According to DFT (PBEsol), zirconium(IV) oxide (Pnma, No. 62) has a longest distance from O to its first shell of neighbours of 2.127 Å.
At the r2SCAN meta-GGA level, Ta3O8 (Pmma) shows a longest distance from O to its first shell of neighbours of 2.121 Å.
At the r2SCAN meta-GGA level, post-perovskite Fe2O3 (Cmcm) shows a longest distance from O to its first shell of neighbours of 2.037 Å.
At the DFT (PBEsol) level, gadolinium orthoniobate (C2/c, No. 15) ((001) in-plane biaxial strain of +3%) shows a longest distance from O to its first shell of neighbours of 1.889 Å and a strain normal to the (001) plane of -2.856 %.
According to r2SCAN meta-GGA, red copper oxide (Imma, No. 74) has a longest distance from O to its first shell of neighbours of 1.870 Å.
At the r2SCAN meta-GGA level, Cd₂Ge₃O₈ (C2/m, No. 12) (uniaxial strain ∥ [100]: -2.4%) shows a longest distance from O to its first shell of neighbours of 2.010 Å and a mean transverse strain of 0.716 %.
At the HSE06+D3 level, magnesium metagermanate (P2₁/m, No. 11) (2 GPa) shows a longest distance from O to its first shell of neighbours of 1.773 Å and a change in volume of -4.024 %.
According to HSE06+D3, C₆H₁₈BGaO (P2₁/c, No. 14) (1 GPa) has a longest distance from O to its first shell of neighbours of 1.451 Å and a change in volume of -7.804 %.
According to r2SCAN+D3(BJ), C₂H₅N₃O₃ (Cc, No. 9) (2 GPa) has a longest distance from O to its first shell of neighbours of 1.241 Å and a change in volume of -7.339 %.
At the r2SCAN+D3(BJ) level, C₁₁H₆ClO₃P (P1̄, No. 2) (1.5 GPa) shows a longest distance from O to its first shell of neighbours of 1.403 Å and a change in volume of -8.890 %.
According to r2SCAN+rVV10, ordered MoOI₀.₅Cl₃.₅ (P1, No. 1) ((100) in-plane biaxial strain of +1.5%) has a longest distance from O to its first shell of neighbours of 1.697 Å and a strain normal to the (100) plane of -0.551 %.
At the HSE06 hybrid DFT level, Cd2Zr3O8 (C2/m) (+0.5% biaxial strain in the (010) plane) shows a longest distance from O to its first shell of neighbours of 2.393 Å and a strain normal to the (010) plane of -0.285 %.
According to HSE06+D3, CO2 (Pbcn) (at 1.5 GPa) has a longest distance from O to its first shell of neighbours of 1.161 Å and a change in volume of -13.25 %.
According to HSE06+D3, C₄H₉NO₄Se (Pc, No. 7) (1 GPa) has a longest distance from O to its first shell of neighbours of 1.271 Å and a change in volume of -5.222 %.
According to r2SCAN meta-GGA, LaTeO (Cmce, No. 64) ((001) in-plane biaxial strain of +1.5%) has a longest distance from O to its first shell of neighbours of 2.535 Å and a strain normal to the (001) plane of -1.124 %.
At the r2SCAN+rVV10 level, C15Bi2O15W3 (P-1) (at 1.5 GPa) shows a longest distance from O to its first shell of neighbours of 1.152 Å.
According to HSE06 hybrid DFT, TiMoZrHfO₈ (P222, No. 16) (uniaxial strain ∥ [010]: -0.8%) has a longest distance from O to its first shell of neighbours of 2.156 Å and a mean transverse strain of 0.207 %.
At the r2SCAN meta-GGA level, LuYH₂O₂S₂ (Pm, No. 6) ((001) in-plane biaxial strain of -1.2%) shows a longest distance from O to its first shell of neighbours of 0.973 Å and a strain normal to the (001) plane of 1.036 %.
According to HSE06 hybrid DFT, Cd₄OS₃ (Pmn2₁, No. 31) has a longest distance from O to its first shell of neighbours of 2.228 Å.
At the HSE06 hybrid DFT level, cupric molybdate (Cmcm, No. 63) (uniaxial strain ∥ [100]: +2.4%) shows a longest distance from O to its first shell of neighbours of 2.010 Å and a mean transverse strain of -0.852 %.
According to r2SCAN+rVV10, MnC₁₈N₅H₁₆O₄ (P1̄, No. 2) has a longest distance from O to its first shell of neighbours of 1.463 Å.
According to r2SCAN meta-GGA, β-silver aluminium oxide has a longest distance from O to its first shell of neighbours of 1.763 Å.
At the HSE06 hybrid DFT level, gallium orthoniobate (C2/m, No. 12) (uniaxial strain ∥ [100]: +0.75%) shows a longest distance from O to its first shell of neighbours of 2.185 Å and a mean transverse strain of -0.236 %.
According to HSE06+D3, C₈H₆O₄S₂W (P1̄, No. 2) has a longest distance from O to its first shell of neighbours of 1.148 Å.